Calculated properties

r²SCAN run on Ta3Ti2C5 [C2/m], +1.5% uniaxial strain along [010], other dimensions held finished: theoretical band gap = 0.00 eV
HSE run on Nb₂O₅ [Pbam], (001) biaxial strain, ε = -1.5% finished: theoretical band gap = 3.91 eV [expt.: unstrained Nb2O5 (amorphous): band gap 3.4 eV]
GW (G0W0 from PBE) run on cubic WO₃, biaxially strained by +1.6% in the (110) plane, cell otherwise fixed finished: theoretical band gap = 1.02 eV [expt.: unstrained WO3 (P21/c): band gap 2.6 eV]
GGA-PBEsol run on Hg8S7Se [P3m1] finished: theoretical band gap = 0.00 eV